Calculated properties

Within TASK, a Si vacancy near the interface of nitrided SiO2 on Si(110) (2.7 Å into the Si from interface 1, at a site bonded to 4 Si) (remark: one site in one model; one charge is only metastable; a nearby site is lower; a lower state of another sort isn't counted; the defect moves or rebonds away from this site; includes a wider rearrangement of the stack; its rebonding leaves an atom further out short of a bond; the same calculation in HSE06 missed its lab check) is found to have a 0/-2 CTL with respect to the VBM of Si of 1.11 eV.
Within r2SCAN meta-GGA, a (V_O + 2H) defect near the interface of HfSiO4 with the Si(001) substrate (0.4 Å into the amorphous HfSiO4 from interface 1, the upper (001) face of Si against HfSiO4) (remark: one site in one model; the passivant doesn't stay bonded at the defect; its depth differs with its charge; the same calculation in HSE06 missed its lab check) is found to have a +2/0 CTL with respect to the VBM of Si of 0.23 eV.